Compound, Symmetry, Case, Theory, Remark, Result, measured
rhombohedral Al2Cu3Pt2, R3m, "neutral V_Cu (next to 6 Al and 6 Cu), 28-atom host supercell, chemical potentials taken from the elemental phases", r2SCAN+D3(BJ)-ATM, doubtful: it includes the strain energy of another functional's geometry, formation energy E_f 1.2 eV, -
La2Ni, C2/m, "(110) surface, 14.0 Å film", PBEsol, "doubtful: the cells may differ in a second way, such as a distortion that only some of them made, so their differences needn't come from the stated change", mean nearest-neighbor separation 2.647 angstrom; slab thickness between the outermost nuclei 12.57 angstrom; min. internuclear distance 2.513 angstrom, -
tetragonal KRb4I5, I4/mmm, "(1 1 0) slab, t_film = 14.5 Å", LDA, -, electron affinity (EA) 2.3 eV, -
Mg2HgZn2Te5, Imm2, "neutral Hg interstitial, 30-atom cell", HSE06, -, largest displacement magnitude among host-lattice atoms 0.138 angstrom, -
orthorhombic Al2InAs3, Pmn21, -, r2SCAN+rVV10, -, electron effective mass 0.33 mₑ, -
monoclinic Fe2ZrHf5, Cm, -, r2SCAN, "doubtful: the cells may differ in a second way, such as a distortion that only some of them made, so their differences needn't come from the stated change", ΔE_f 0.0 eV per atom, -
monoclinic PbSnCd2As2Sb2, C2, -, r2SCAN, -, atomic volume 32 Å3/atom, -
orthorhombic AlInN2, Pmn21, "neutral V_In (site 1 of 2), simulation box of 32 atoms", DSH, -, calculated max. energy gap near E_F 1.444 eV; calculated energy gap between occupied and unoccupied states 1.444 eV; net μ_spin per cell 3 Bohr magnetons; maximum site-projected spin moment 0.591 Bohr magnetons, "Al0.5In0.5N (alloy, wurtzite, P63mc): optical gap 2.56 eV (film, sputtered on sapphire, degenerate n-type 10^20-10^21 cm-3, Burstein-Moss shifted)"
KZnP, P-6m2, "(11-20) surface, 12.1 Å film", LDA, -, valence band maximum below the vacuum level 3.7 eV, -
spinel manganese ferrite, Fd-3m, -, PBEsol, -, density of states within about 0.4 eV of the Fermi energy 0.688 states/eV per atom; spin polarisation near the Fermi level -77.55 %; maximum site-projected spin moment 3.661 Bohr magnetons, "ordered moment 4.6 μB (spinel, powder, for Mn, 4.2 K, mean over tetrahedral A site, about 81% Mn, rest Fe, neutron diffraction)"
tetragonal Al3ZnCo2, P4/mmm, "(1 0 1) slab, t_film = 10.9 Å", TASK, doubtful, E_vac − E_F 3.9 eV, -
Sr2PbC3O9, C2, -, PBEsol, -, ΔE_f -2.0 eV per atom, -